PBE0-D3(BJ)//ωB97X-D3(BJ) gives an intermediate of the gas-phase ligand exchange Cu(acac)2 + AlH3 → CuH(acac) + AlH2(acac) (doublet, with both the old and the new bonds; acac: acetylacetonate) (remark: not checked against measurements) an enthalpy relative to the separated reactants at 298 K of -126.4 kJ mol⁻¹.
PW6B95-D3(BJ)//ωB97X-D3(BJ) predicts that an intermediate of the gas-phase ligand exchange Cu(Me-amd) + AlH3 → CuH + AlH2(Me-amd) (singlet, with both the old and the new bonds; Me-amd: N,N'-dimethylacetamidinate) (remark: not checked against measurements) has an enthalpy relative to the separated reactants at 298 K of -284.2 kJ mol⁻¹.
PBE0-D3(BJ)//ωB97X-D3(BJ) gives the product complex of the gas-phase abstraction NbI5 + CH3 → NbI4 + CH3I (doublet) (remark: not checked against measurements) an enthalpy relative to the separated reactants at 298 K of -135.6 kJ mol⁻¹.
ωB97M-V//ωB97X-D3(BJ) gives the reactant complex of the gas-phase ligand exchange Al(CH3CH(CH3)O)(CH3)2 + AlCl3 → Al(CH3CH(CH3)O)(CH3)Cl + Al(CH3)Cl2 (singlet) (remark: not checked against measurements) an enthalpy relative to the separated reactants at 298 K of -226.8 kJ mol⁻¹.
PW6B95-D3(BJ)//ωB97X-D3(BJ) gives the pre-reactive complex in the gas-phase reaction of Mo(CO)5 with Si(NH2)(OSiH3)3 to give MoH(NHSi(OSiH3)3)(CO)5 (singlet; second reactant: a molecular model of an amino group on oxide; surface modeled: silicon oxynitride) (remark: not checked against measurements) an enthalpy relative to the separated reactants at 298 K of -123.0 kJ mol⁻¹.
PW6B95-D3(BJ)//ωB97X-D3(BJ) predicts that a ligand-exchange intermediate for NbF5(g) + BH3(g) → NbHF4(g) + BH2F(g) (singlet, with both the old and the new bonds) (remark: not checked against measurements) has an enthalpy relative to the separated reactants at 298 K of -62.6 kJ mol⁻¹.
PBE0-D3(BJ)//ωB97X-D3(BJ) gives the reactant complex of the gas-phase ligand exchange Rh(C2H4)2Cp + Al(CH3)3 → Rh(C2H4)2(CH3) + Al(CH3)2Cp (singlet) (remark: not checked against measurements) an enthalpy relative to the separated reactants at 298 K of -40.5 kJ mol⁻¹.
PBE0-D3(BJ)//ωB97X-D3(BJ) predicts that the precomplex for the vapor-phase addition of MoOF4 to cyclic CH2SiH2CH2SiH2 forming MoO(CH2SiH2CH2SiH2F)F3 (singlet; second reactant: a molecular model of a carbosilane ring of two Si; surface modeled: a low-k organosilicate) (remark: not checked against measurements) has an enthalpy relative to the separated reactants at 298 K of -24.3 kJ mol⁻¹.
ωB97M-V//ωB97X-D3(BJ) (ωB97X-V for some structures) predicts that the reactant complex of the gas-phase oxidative addition CoCp(CO) + SiH2Cl2 → Co(SiH2Cl)CpCl(CO) (triplet) (remark: not checked against measurements) has an enthalpy relative to the separated reactants at 298 K of -16.9 kJ mol⁻¹.
r2SCAN-D4//ωB97X-D3(BJ) gives an intermediate of the gas-phase oxidative addition Rh(C2H4)Cp + H2 → RhH2(C2H4)Cp (singlet, with both the old and the new bonds) (remark: not checked against measurements) an enthalpy relative to the separated reactants at 298 K of -112.4 kJ mol⁻¹.
ωB97M-V//ωB97X-D3(BJ) predicts that the reactant adduct in the vapor-phase ligand-exchange step IrF6 + AlCl3 → IrClF5 + AlCl2F (quartet) (remark: not checked against measurements; strong spin-orbit coupling is left out) has an enthalpy relative to the separated reactants at 298 K of -126.9 kJ mol⁻¹.
PBE0-D3(BJ)//ωB97X-D3(BJ) predicts that the reactant complex of the gas-phase oxidative addition Ru(Me-amd)2(CO) + H2O → RuH(Me-amd)2(OH)(CO) (singlet; Me-amd: N,N'-dimethylacetamidinate) (remark: not checked against measurements) has an enthalpy relative to the separated reactants at 298 K of -73.6 kJ mol⁻¹.